Crystal, Space group, Case, Method, Remark, Electron affinity [eV], lab value
trigonal SnYCsCl6, P312, "(11-20) slab, film 3.6 angstroms in thickness", LDA, -, 3.63, -
orthorhombic GaLiK2As2, Cmce, "(1 1 0) slab, film 4.8 angstroms in thickness", optB88-vdW, -, 2.36, -
hexagonal Cd3S2Se, P6_3mc, "(10-10) slab, film 7.3 angstroms in thickness", HLE16, -, 4.72, -
orthorhombic La2LiO3H, Immm, "(0 1 0) slab, film 5.6 angstroms in thickness", PBEsol, -, 1.95, -
KBiSTe, R3m, "(11-20) surface, 4.3 Å film", SG4, -, 2.35, -
rhombohedral SnGe4S2Se3, R3m, "(11-20) slab, film 3.9 angstroms in thickness", HSE06, -, 3.69, -
Cs2SrSn2S4, C2/m, "(110) surface, 7.9 Å film", PBEsol, -, 2.76, -
rhombohedral potassium azide (KN3), R-3m, "(11-20) slab, film 10.3 angstroms in thickness", r²SCAN, -, 0.55, -
trigonal AlSrSiH, P3m1, "(11-20) slab, film 12.6 angstroms in thickness", r²SCAN, -, 3.28, -
orthorhombic AgScBaS2Se, Cmcm, "(1 1 0) slab, film 3.8 angstroms in thickness", HSE06, -, 2.93, -
monoclinic CdSbSe2I, C2/m, "(1 1 0) slab, film 7.9 angstroms in thickness", MGGAC, -, 4.23, -
monoclinic MoWS3Te, Pm, "2D sheet, 2-layer slab", HSE06+D3, -, 4.43, -
monoclinic SnCdK2S4, C2, "(1 0 0) slab, film 10.6 angstroms in thickness", r²SCAN, -, 3.67, -
monoclinic Cd3O2Cl2, P2_1/c, "(0 0 1) slab, film 14.9 angstroms in thickness", EV93, -, 3.68, -
W2S3Te, -, 2D sheet, HISS, "doubtful: the k-mesh, or the interpolation on it, may be too coarse", 4.18, -
monoclinic Pb4S3Se, P2_1/m, "(0 1 0) slab, film 4.2 angstroms in thickness", HSE06, -, 2.87, -
Al2B4N5P, R3, "sheet, 1 layer", HSE12s, doubtful, 3.19, -
Sn2O3, -, "Sb substituting for Sn (6-fold site) in a sheet, 1 in 12", PBEsol, -, 4.07, -
monoclinic Zn2Hg2S3Se, Cm, "(0 1 0) slab, film 8.0 angstroms in thickness", PBEsol, -, 4.39, -
monoclinic Li3Cs2At5, C2/m, "(0 1 0) slab, film 4.8 angstroms in thickness", HSE06, -, 2.11, -
CsLiPbSe2, -, "(001) film, about 10 Å thick (on the ordered crystal's own axes), with K for the outermost Cs", mTASK, -, 1.05, -
monoclinic AlGa4As5, Cm, "(0 1 0) slab, film 8.1 angstroms in thickness", LDA, -, 4.12, -
tetragonal indium arsenide (InAs), P4_2/mnm, "(0 0 1) slab, film 8.6 angstroms in thickness", r²SCAN, -, 4.27, "InAs (cubic, F-43m): electron affinity 4.9 eV"
Ca2WO5, C2, "(001) surface, 21.5 Å film", BEEF-vdW, -, 2.06, -
Sb4Se3Te3, -, 2D sheet, WC, doubtful, 4.65, -
rhombohedral MgLiH3, R-3, "(11-20) slab, film 9.9 angstroms in thickness", vdW-DF-cx, -, 1.79, -
orthorhombic CdMgO2, Pmmn, "(0 1 0) slab, film 4.5 angstroms in thickness", HSEsol, -, 3.13, -
monoclinic MnSe2O5, C2/c, "(0 0 1) slab, film 10.2 angstroms in thickness", LDA, -, 3.41, -
monoclinic gallium(II) sulfide (GaS), C2/m, "2D sheet, 2-layer slab", rVV10, -, 4.22, -
rhombohedral InSbSe2, R-3m, "(10-10) slab, film 12.0 angstroms in thickness", PBEsol, -, 4.27, -
tetragonal AlCd2AgS4, I-42m, "(1 0 0) slab, film 11.5 angstroms in thickness", HSE03, -, 4.80, -
GaAlNAs, Pmn21, "(100) surface, 5.2 Å film", mBEEF, -, 4.21, -